Crystal, Symmetry, Case, experiment, Functional, Result
monoclinic ordered RhAs0.8P0.2, "P21/c, no. 14", -, -, r²SCAN+rVV10, volume 15.1 Å3/atom
monoclinic YPdRuO5, "C2/m, no. 12", -, -, r2SCAN, net spin moment 0.13 μB per atom
hexagonal Sc2Mo3Mn4Al3C6, "P-62m, no. 189", -, -, r2SCAN, net spin moment 0.00 μB per atom
LaMoN3, R3c, -, -, PBEsol, computed smallest valence-to-conduction band separation at the same k-point 1.27 eV
AuSe3, P2/c, -, -, optB86b-vdW, net spin moment 0.00 μB per atom
MgNiFeRuO6, R3, -, -, r2SCAN, volume 10.1 Å3/atom
LiCrO3, R3c, (21-31) surface, -, r2SCAN, surface formation energy 0.20 J/m²
triclinic Be2B6O11, "P-1, no. 2", -, -, r2SCAN, net spin moment 0.00 μB per atom
trigonal LaBiSbO6, "P-31c, no. 163", -, -, r²SCAN+rVV10, volume 15.1 Å3/atom
monoclinic MoTc2B2(001), "C2/m, no. 12", -, -, PBEsol, surface formation energy 2.96 J/m²
orthorhombic V2(CN2)N2, "Cmc21, no. 36", "double counting: fixed, bands: r2scan, kelvin: 600", -, "r²SCAN+DMFT at 600 K with a fixed double counting, paramagnetic", "DMFT spectral gap in the paramagnetic state 0.0 eV; max. long-lived local moment mz (DMFT, PM phase) 0.48 μB; highest DMFT-calculated instantaneous local moment along the quantization axis 1.68 μB"
orthorhombic CaPtOF2, "Pmmm, no. 47", -, -, r2SCAN, volume 13.4 Å3/atom
ThCo2Si2, I4/mmm, no spin, -, r2SCAN, volume 15.4 Å3/atom
wurtzite MgTe, "P63mc, no. 186", -, MgTe (phase not stated): cohesive energy = 571 kJ/mol (heats of formation), diffusion Monte Carlo on cohesion (with LDA's fixed nodes), atomisation energy per atom calculated with diffusion QMC 3.10 eV atom⁻¹
LaFe2Ge2, I4/mmm, -, -, r2SCAN, maximum local moment m_max 2.86 μB; magnetization 0.69 T; absolute DOS spin polarization at EF 41 %; E(lowest non-FM order) − E(FM) 12 meV per magnetic atom
Au3HSe2O8, P-1, -, -, HSE06, computed band-gap energy 1.89 eV